AlSc$_3$GaN$_5$ (Cm, monoclinic) by r2SCAN → formation energy -1.59 eV/atom
GaInAsP (Cm, monoclinic) by vdW-DF-C09 → formation energy -0.23 eV/atom
Ti$_2$SiGeO$_8$ (Imm2, orthorhombic) by SevenNet-0+D3(BJ) (machine-learned potential) → formation energy -2.62 eV/atom
Ga$_2$PdLi (Fm$\bar{3}$m, cubic) by PBE → formation energy -0.53 eV/atom